First-principles data

formula, theory, remark, highest occupied level relative to the bulk VBM [eV], lowest empty level relative to the bottom of the bulk conduction band [eV]
the (103) twin boundary in monoclinic HfO2, r²SCAN, "from thin grains and few k-points, so it can be tenths of an eV off; the two grains' band edges are offset, which narrows the gap; a lower structure may exist; may depend on the cell's size", 0.13, 0.21
Σ21 (4-21)[11-2] symmetric tilt grain boundary in diamond-cubic Si, GGA-PBEsol, "from thin grains and few k-points, so it can be tenths of an eV off", -0.09, 0.19
the Σ59 (7-13)[11-2] symmetric tilt grain boundary in rock-salt MgO, r²SCAN, "from thin grains and few k-points, so it can be tenths of an eV off; the two grains' band edges are offset, which narrows the gap", 0.08, -1.53